DFT results

Calculations on an O atom (bonded to 1 In, 1 Ga and 1 Zn; to 2 In, 1 Ga and 1 Zn without the defect; 3.06 Å from the defect) at interstitial H (charge +1; as a hydroxyl; nearest metals Ga at 2.3 Å, In at 2.5 Å, In at 2.8 Å, In at 3.1 Å and Zn at 3.2 Å) in a-InGaZnO₄ (cooling rate 3 K/ps) with HSE06 on r2SCAN geometries (remark: such values missed their lab check; a learned potential made the glass) yield a ¹⁷O C_Q of 3.91 MHz.